r2SCAN+rVV10 predicts that a cluster of 5 Ta atoms on the bare TaC(100) surface (lowest form found, unreacted with the surface) (remark: this method missed its lab check; rests on an intact structure that is metastable against reacting with the surface) has an E_3 + E_2 − E_N (adsorbed clusters, N the total number of atoms) of 2.97 eV.

r2SCAN+rVV10 gives a 5-atom Cu cluster on monolayer 1T-PtSe2 (lowest form found, unreacted with the surface) (remark: this method missed its lab check; rests on an intact structure that is metastable against reacting with the surface; the flat form isn't level) an E_3 + E_2 − E_N (adsorbed clusters, N the total number of atoms) of 1.60 eV.

r2SCAN+rVV10 predicts that Rh_5 cluster on monolayer MoS2 (lowest form found, unreacted with the surface) (remark: this method missed its lab check; rests on an intact structure that is metastable against reacting with the surface) has an E_3 + E_2 − E_N (adsorbed clusters, N the total number of atoms) of 1.40 eV.

GGA-PBEsol predicts that W5/Ti(0001) (lowest form found, unreacted with the surface) (remark: the same calculation in r2SCAN+rVV10 missed its lab check; rests on an intact structure that is metastable against reacting with the surface; the program warned about an electronic state; the slab's magnetism may be an artefact) has an E_3 + E_2 − E_N (adsorbed clusters, N the total number of atoms) of 1.37 eV.